DFT results

| Formula | Space group | System | observed | Theory | Bulk modulus [GPa] |
|---|---|---|---|---|---|
| ZnUSr2O6 | Fm-3m, No. 225 | - | - | SevenNet-l3i5 (machine-learned potential) | 113 |
| Ti2Al3Pt3 | R-3m | - | - | PET-OMat-S (machine-learned potential) | 152 |
| Ga2Ru | P4/mmm, No. 123 | - | - | MACE-MPA-0 (machine-learned potential) | 108 |
| CdNiLa2O6 | R3, No. 146 | R3 order with 43% unlike pairs | - | PET-MAD-S 1.6+D3(BJ) (machine-learned potential) | 141 |
| Al3GaP3As | P3m1, No. 156 | - | - | MACE-MPA-0 (machine-learned potential) | 87 |
| AgIr5 | P4/mmm, No. 123 | on the lattice of Ir5Cu | - | PBEsol | 416 |
| Ti2YGe4 | Immm, No. 71 | - | - | PET-OMAD-S (machine-learned potential) | 97 |
| B19 Mg0.5Cd0.5 | - | - | - | r2SCAN | 51 |
| PtSTe | F-43m, No. 216 | - | - | HSE06 | 51 |
| RhKS2 | R3m, No. 160 | - | - | r2SCAN | 72 |
| Y4InS3 | I4/mmm | - | - | r2SCAN | 79 |
| MgInAsSe | R3m | - | - | r2SCAN | 53 |
| Mn4PtPdNi2 | Cmmm | at 10 GPa | - | PET-OMat-S (machine-learned potential) | 174 |
| AgPd6Pt | P4/mmm, No. 123 | - | - | EAM (force field) | 185 |
| AlGa2NiCu2Ti3 | Amm2, No. 38 | - | - | SevenNet-0 (machine-learned potential) | 119 |
| Al3Co2Cu | I4/mmm, No. 139 | - | - | r2SCAN | 176 |
| GaS | Fm-3m | - | GaS (P63/mmc): bulk modulus 37 GPa | PET-MAD-S 1.6 (machine-learned potential) | 79 |
| AuZrMg2 | I4/mmm, No. 139 | - | - | PET-OMat-S (machine-learned potential) | 77 |
| Cu2PdCo2 | C2/m, No. 12 | - | - | PET-OMat-S (machine-learned potential) | 164 |
| SnSeS | P-4m2, No. 115 | - | - | r2SCAN+D3(BJ) | 28 |
| BaCa2Al2Ga2 | R-3m | - | - | PET-OMat-S (machine-learned potential) | 32 |
| Co2Fe13 | C2/m, No. 12 | - | - | EAM (force field) | 175 |
| Ba2ZnSeO6 | Fm-3m | - | - | PBEsol | 132 |
| TiSeS4 | P2/m, No. 10 | - | - | HSE06+D3 | 33 |
| Ca8Pd | Fm-3m | - | - | r2SCAN | 20 |
| Li9NTe3 | Pm-3m, No. 221 | - | - | WC | 34 |
| NaInBi | P1 | - | - | PET-OMAD-S (machine-learned potential) | 20 |
| Ag2CuSn3 | R-3c, No. 167 | - | - | r2SCAN | 75 |
| MgCrRh2 | P4/mmm | - | - | HSE06 | 142 |
| BiIn | Fm-3m, No. 225 | - | - | PBEsol | 51 |
| ordered RhIn0.25Al0.75 | P4/mmm, No. 123 | - | - | PET-OMAD-S (machine-learned potential) | 186 |
| Al2MgCo4Mn | Pmmm, No. 47 | - | - | PBEsol | 173 |